Simulation summary

1. NMe3 adsorbed on Si(111), with one H on each top Si atom, molecular adsorption, coverage 0.87 nm⁻²: HSE06-D3//r2SCAN+rVV10 (remark: not checked against measurements) Ead (negative values indicate attraction to the surface) -0.37 eV